## Sc<sub>3</sub>Hf<sub>2</sub>AlRh<sub>6</sub> in Immm, biaxially strained by -3.6% in the (010) plane, cell otherwise fixed
MACE-MPA-0 (machine-learned potential) results
remark: without LO-TO splitting
ω<sub>max</sub>(Γ): 320 1/cm

## SbSeO in I4/mmm, on the lattice of SbSO
SevenNet-0 (machine-learned potential) results
remark: without LO-TO splitting
ω<sub>max</sub>(Γ): 398 1/cm

## CsBrF<sub>2</sub> in Pnnm
PBEsol results
remark: without LO-TO splitting
ω<sub>max</sub>(Γ): 450 1/cm

## Nb<sub>5</sub>Mo in Cmmm
HSEsol results
remark: doubtful: differences from other cells or methods may come from unequal k-meshes, smearings or other settings; without LO-TO splitting
ω<sub>max</sub>(Γ): 250 1/cm

## TiZrC<sub>2</sub> in R-3m
MACE-MPA-0 (machine-learned potential) results
remark: without LO-TO splitting
ω<sub>max</sub>(Γ): 665 1/cm

## MoRhAl in I4mm
HSE06 results
remark: without LO-TO splitting
ω<sub>max</sub>(Γ): 381 1/cm

## LuTaSe<sub>4</sub> in P2/c, -1% strain applied along the [010] axis
PET-OMat-S (machine-learned potential) results
remark: without LO-TO splitting
ω<sub>max</sub>(Γ): 258 1/cm

## W<sub>3</sub>Ta<sub>8</sub>Mo in Immm
PBEsol results
remark: without LO-TO splitting
ω<sub>max</sub>(Γ): 216 1/cm

## Cs2Cd2SSe2 in C2/m
LDA results
remark: without LO-TO splitting
ω<sub>max</sub>(Γ): 343 1/cm

## SrPb<sub>2</sub>Bi in P4/mmm, +0.8% (110) biaxial strain
PBEsol results
remark: without LO-TO splitting
ω<sub>max</sub>(Γ): 127 1/cm

## Zn<sub>5</sub>Ag in P4/mmm
LDA results
remark: without LO-TO splitting
ω<sub>max</sub>(Γ): 235 1/cm

## AgSc<sub>2</sub>In in P4/mmm
BEEF-vdW results
remark: without LO-TO splitting
ω<sub>max</sub>(Γ): 222 1/cm

## Hg<sub>5</sub>Se<sub>4</sub>Te in R3m
Stillinger-Weber (force field) results
remark: without LO-TO splitting
ω<sub>max</sub>(Γ): 213 1/cm

## A15 Cr<sub>3</sub>Pt, at p = 4.5 GPa
r2SCAN results
remark: without LO-TO splitting
ω<sub>max</sub>(Γ): 264 1/cm

## Mg<sub>2</sub>YFe<sub>2</sub> in I4/mmm
MACE-MPA-0 (machine-learned potential) results
remark: without LO-TO splitting
ω<sub>max</sub>(Γ): 285 1/cm

## V<sub>3</sub>Nb<sub>3</sub>Pt<sub>2</sub> in R32
SevenNet-0 (machine-learned potential) results
remark: without LO-TO splitting
ω<sub>max</sub>(Γ): 178 1/cm